Computed values

Within DFT (r2SCAN), an O atom (bonded to 1 In, 1 Ga and 2 Zn at 1.89 to 2.34 Å) in amorphous InGaZnO4 (defect-free, quenched sample 2) (remark: such values missed their lab check; a learned potential made the glass) is found to have a quadrupole coupling C_Q of ¹⁷O of 3.68 MHz and a field-gradient asymmetry η of 0.22.